Computed values

Crystal & Symmetry & System & Theory & Remark & Result \\
\hline
asymmetric 21.8° tilt grain boundary about [0001], (5 -8 3 0)/(1 -1 0 0) in hcp Ru & - & - & r²SCAN + Landauer transport & this method missed its lab check & ASR (area-specific resistance) 0.720 fΩ m²; R̄ (incident from (5 -8 3 0) grain) 51.6 %; R̄ (incident from (1 -1 0 0) grain) 49.8 %; Landauer conductance per unit area 0.7045 ×10¹⁵ S/m² \\
reaction H2* + F* → HF* + H* on Si-terminated C54-TiSi2(111) & - & - & r²SCAN+rVV10//rev-vdW-DF2 & the same calculation in rev-vdW-DF2 missed its lab check; DFT didn't follow the whole path & activation barrier with respect to the separately adsorbed reactants 1.16 eV \\
bare Ir(111) & - & Si atom (in CH3Cl2Si; bonded to C and 2 Cl, and to Ir of the surface) of reacted SiMeCl3 (split into CH3Cl2Si (on Ir) and Cl (on Ir)), coverage 0.98 per nm² & r²SCAN ΔSCF on r²SCAN+rVV10 geometries & not checked against measurements; other products may be lower & core-level Si 2p3/2 binding-energy shift (relative to Si bonded to C and 3 Cl in gaseous SiMeCl3, after adding the adsorbate-free surface's work function) -2.89 eV; initial-state part of the Si 2p3/2 shift (relative to Si bonded to C and 3 Cl in gaseous SiMeCl3, after adding the adsorbate-free surface's work function) -0.27 eV; final-state (screening) part of the Si 2p3/2 shift (relative to Si bonded to C and 3 Cl in gaseous SiMeCl3, after adding the adsorbate-free surface's work function) -2.62 eV \\
a-InGaO (In:Ga = 3:1) & - & O atom (bonded to 3 In and 1 Ga; 2.93 Å from the defect) at an O vacancy (charge 0; the missing O was bonded to 2 In and 2 Ga; nearest metals Ga at 1.8 Å, In at 1.9 Å, Ga at 2.2 Å, In at 2.7 Å and Ga at 3.3 Å) & LAK on r²SCAN geometries & such values missed their lab check; a learned potential made the glass; it may ionize in a larger cell; the sign means little, as η is near 1 & ¹⁷O quadrupole coupling constant (C_Q) -3.87 MHz \\
acac loss from adsorbed SiH$_{2}$OC(CH$_{3}$)(CHC(CH$_{3}$)(O)), giving acac* + SiH$_{2}$*, on Co/Si-terminated CoSi(100) & - & acac: acetylacetonate & r²SCAN+rVV10//rev-vdW-DF2 & the same calculation in rev-vdW-DF2 missed its lab check; the slab's lower magnetic state isn't used; further bonds break past the saddle & activation energy from the adsorbed reactant 1.15 eV \\
the reaction CH3NH* → CH2NH* + H* on Si-terminated PtSi(011) (axes b < a < c) & - & - & rev-vdW-DF2 & - & TS C···H distance (bond cleavage) 1.72 Å; transition-state imaginary-mode wavenumber with immobile slab atoms, sign dropped 697 1/cm; q$_{Bader}$(ads) at the TS -0.80 e; ZPE correction to the forward barrier -0.12 eV \\
gaseous CaF & - & name: calcium monofluoride & binary-encounter-Bethe (BEB) theory on Hartree-Fock orbitals with an ωB97M-V threshold & not checked against measurements & peak electron-impact total ionization cross section (TICS) 5.25 Å²; electron impact energy at maximum σ$_{ion}$ 43 eV \\
the reaction Ru(C2H5)Cl(CO)3* → Ru(C2H4)Cl(CO)3* + H* on Al-terminated RuAl(100) & - & - & harmonic transition-state theory on rev-vdW-DF2 & this method missed its lab check on barriers & log10(k$_{f}$/s⁻¹) at 200 °C -2.7; log10(k$_{f}$/s⁻¹) at 300 °C 0.0; log10(k$_{f}$/s⁻¹) at 400 °C 1.8; log₁₀(k_−1/s⁻¹), reverse step, per site with θ = 1 for each reacting adsorbate, T = 300 °C 3.3 \\
AlTiN$_{2}$ & I4$_{1}$/amd & interstitial hydrogen atom (H$_{\mathrm{i}}$), under 1 bar of H2, if no compound forms & RPBE on rescaled r²SCAN geometries & not checked against measurements & log₁₀ c$_{eq}$ (dissolved H atoms per host atom, T = 100 °C) -38.5; log₁₀ c$_{eq}$ (dissolved H atoms per host atom, T = 400 °C) -22.8; log₁₀ c$_{eq}$ (dissolved H atoms per host atom, T = 800 °C) -15.5 \\
the gas-phase ion-pair formation e⁻ + ZrHF3 → ZrHF2⁺ + F⁻ + e⁻ & - & - & PBE0-D3(BJ)//ωB97X-D3(BJ) & not checked against measurements & thermochemical threshold E$_{th}$(0 K) 11.19 eV \\
V_Mo on the bcc Mo(110) surface & - & ideal cut & r²SCAN + transition-state theory with r²SCAN vibrations & this method missed its lab check on pure metals' adatoms & log10 D$_{defect}$ (cm²/s) at 300 °C, ∥ [001] -13.5; log10 of the surface diffusion coefficient for mass transport times layer thickness, δD_s in cm³/s, along [001] at 100 °C -47.7; log10 of the surface diffusion coefficient for mass transport times layer thickness, δD_s in cm³/s, along [001] at 300 °C -34.0; log10 of the surface diffusion coefficient for mass transport times layer thickness, δD_s in cm³/s, along [001] at 400 °C -30.2 \\
reaction MoH2Cp2* + H* → MoH2(Cp)* + CpH* on Si-terminated hexagonal MoSi2(10-11) & - & - & r²SCAN+rVV10//rev-vdW-DF2 & the same calculation in rev-vdW-DF2 missed its lab check; DFT didn't follow the whole path & activation barrier with respect to the separately adsorbed reactants 1.32 eV \\
gas-phase dissociative electron attachment e⁻ + CH2NHMe → NHMe⁻ + CH2 & - & parent molecule: methylaminomethyl radical & CCSD(T)//ωB97X-D3(BJ) & not checked against measurements & thermochemical threshold E$_{th}$(0 K) 3.75 eV \\
underdense amorphous InGaZnO$_{4}$ of density 4.75 g/cm³ & - & O atom (bonded to 2 Ga and 1 Zn; 3.16 Å from the defect) at interstitial H (charge +1; as a hydroxyl; nearest metals Ga at 2.4 Å, Ga at 2.6 Å, Zn at 2.7 Å, Zn at 2.9 Å and In at 3.2 Å) & DFT-r2SCAN & not checked against measurements; a learned potential made the glass; without the cell's charged background, about 0.2 eV higher per unit of positive charge; with the core hole its sign may differ & O 1s BE shift (initial state only) vs. mean O BE of the defect-free film 0.31 eV; ΔE$_{B}$(O 1s, initial state) with respect to the same site in the defect-free cell 0.11 eV \\
amorphous HfO$_{2}$ with 6.7 OH per 100 Å² of surface & - & reaction O-H* + Hf(NMe2)4 → O-Hf(NMe2)3* + HNMe2 (Hf(NMe2)4 = tetrakis(dimethylamido)hafnium) at a full inhibitor layer of trichloro(propyl)silane (bound by Si(nPr)Cl3 + H* → SiC3H7Cl2* + HCl; 2.5 per nm²), less one molecule per cell,, 1.19 nm² cell, gas at 10 Pa & transition-state theory on r²SCAN+rVV10 & not checked against measurements; a surface atom is drawn up, over an unknown barrier; from a constrained structure, not a true saddle; one patch of a glass that a learned potential made; the top may be a constrained point on the way into the layer; with estimated vibrations & log10(r$_{net}$ / s⁻¹) per site at 150 °C, competing reactions neglected -8.6; log10(r$_{net}$ / s⁻¹) per site at 250 °C, competing reactions neglected -8.0; log10(r$_{net}$ / s⁻¹) per site at 350 °C, competing reactions neglected -7.6 \\
diamond cubic silicon & - & carbon–nitrogen complex (C$_{\mathrm{i}}$–N$_{\mathrm{Si}}$), charge -1 & DFT-r2SCAN & such values missed their lab check; one k-point can split like atoms by about 0.3 eV; the frozen core may make Si's shifts 10 to 20% too large & Si 2p initial-state CLS (binding-energy scale, perfect-crystal reference) of one atom at a distance of 4.8 Å from the defect centre -0.37 eV; Si 2p binding-energy shift from the defect-free crystal in the initial-state approximation (average of 2 atoms 5.0 Å from the defect center) -0.32 eV \\